Crystal  System  Functional  Remark  Result
vapor-phase conversion of Ir(acac)(CO) into IrH(CH3O)(acac)(CO) by oxidative addition of CH3OH  acac: acetylacetonate  PBE0-D3(BJ)//ωB97X-D3(BJ)  the same calculation in ωB97M-V missed its lab check on transition metals' reaction enthalpies  reaction enthalpy at 298 K -121.0 kJ/mol
the gas-phase reaction SiHCl3 + NH3 → SiHCl2(NH2) + HCl  -  ωB97M-V//PBE0-D3(BJ)  -  reaction enthalpy at 298 K 21.8 kJ/mol; Gibbs energy of reaction at 298 K and 1 bar 18 kJ/mol; Gibbs energy of reaction at 500 K and 1 bar 14 kJ/mol; Gibbs energy of reaction at 700 K and 1 bar 10 kJ/mol
Si(CH3)3 + H2O abstraction channel of the gas-phase SiH(CH3)3 + OH reaction  -  CCSD(T)//ωB97X-D3(BJ)  -  reaction enthalpy at 298 K -99.2 kJ/mol
gas-phase reaction AlCl3 + H2S → AlCl2(SH) + HCl  -  ωB97M(2)//PBE0-D3(BJ)  not checked against measurements  reaction enthalpy at 298 K 40.4 kJ/mol
metathesis reaction MoO2F2 + AlI3 → MoO2FI + AlFI2 in the gas phase  -  PBE0-D3(BJ)//ωB97X-D3(BJ)  not checked against measurements  reaction enthalpy at 298 K -28.6 kJ/mol
the gas-phase reaction Li(hfac) + H2O → Li(OH) + Hhfac  hfac: hexafluoroacetylacetonato  r2SCAN-D4//PBE0-D3(BJ)  not checked against measurements  reaction enthalpy at 298 K 183.0 kJ/mol
gas-phase reaction Al(N(CH3)2)2(dmap) → Al(N(CH3)2)(dmap) + N(CH3)2  dmap: 1-dimethylamino-2-propoxide  RPBE//PBE0-D3(BJ)  not checked against measurements  reaction enthalpy at 298 K 312.0 kJ/mol
gas-phase reaction CH2CHCHCCH2 → CH2CCHCCH + H2  -  optB88-vdW//PBE0-D3(BJ)  not checked against measurements  reaction enthalpy at 298 K 177.6 kJ/mol
the gas-phase reaction Sn(tBu)(NMe2)3 + H2O → Sn(tBu)(NMe2)2(OH) + HNMe2  -  ωB97M(2)//PBE0-D3(BJ)  not checked against measurements  reaction enthalpy at 298 K -31.8 kJ/mol
gas-phase reaction Ga(OEt)3 → GaH(OEt)2 + MeCHO  -  PBE0-D3(BJ)  not checked against measurements  reaction enthalpy at 298 K 105.7 kJ/mol; reaction entropy at 298 K and 1 bar 189 J/(mol K)
reaction of SiCl(CH3)3 with CH3OH to form SiCl(CH3)2(OCH3) and CH4 in the gas phase  -  PW6B95-D3(BJ)//ωB97X-D3(BJ)  -  reaction enthalpy at 298 K -113.1 kJ/mol
gas-phase reaction MoOCl4 + C6H5OH → MoO(OC6H5)Cl3 + HCl  second reactant: a molecular model of a phenolic hydroxyl; surface modeled: an oxidised carbon mask, or a resist  PBE0-D3(BJ)//ωB97X-D3(BJ)  not checked against measurements  reaction enthalpy at 298 K -35.2 kJ/mol
the gas-phase reaction Si(CH3)3(N(CH3)2) + SiH(OSiH3)3 → SiH(CH3)3 + Si(OSiH3)3(N(CH3)2)  second reactant: a molecular model of a hydride; surface modeled: silica  PBE0-D3(BJ)//ωB97X-D3(BJ)  not checked against measurements  reaction enthalpy at 298 K -21.6 kJ/mol
the gas-phase reaction SnMe3(NHMe) → SnHMe3 + HN=CH2  -  PBE0-D3(BJ)  not checked against measurements  reaction enthalpy at 298 K 113.3 kJ/mol; reaction entropy at 298 K and 1 bar 141 J/(mol K)
the gas-phase reaction Si(NMe2)3(NiPr2) → SiH(NMe2)3 + iPrN=CMe2  -  CCSD(T)//PBE0-D3(BJ)  not checked against measurements  reaction enthalpy at 298 K 121.2 kJ/mol
the gas-phase reaction Rh(acac)3 → Rh(acac)2 + acac  acac: acetylacetonate  r2SCAN-D4//PBE0-D3(BJ)  not checked against measurements  reaction enthalpy at 298 K 308.7 kJ/mol